Calculated properties

## MnCoNiF6 (P4_2nm)
r2SCAN+U and HSE06 results
remark: signs depend on the cell's orientation
piezoelectric constant e15: -0.02 C/m²
piezoelectric constant e31: -0.01 C/m²
piezoelectric constant e33: 0.00 C/m²

## defect chalcopyrite CdAl2Se4 (I-4), at 300 K
r2SCAN+rVV10 results
cubic-to-harmonic force ratio in percent at classical thermal displacements: 18
four-phonon scattering as a percentage of all scattering of heat-carrying phonons: 9
percent of lattice heat conduction due to interband phonon tunneling: 1

## BeLiBO3 (P-1), at 600 K
r2SCAN results
cubic-to-harmonic force ratio in percent at classical thermal displacements: 19
four-phonon scattering as a percentage of all scattering of heat-carrying phonons: 17
percent of lattice heat conduction due to interband phonon tunneling: 9

## La2FeGeO6 (P-1)
r2SCAN+U results
mean La on-site force constant: 176 N/m
mean Fe on-site force constant: 185 N/m
mean Ge on-site force constant: 414 N/m
mean O on-site force constant: 175 N/m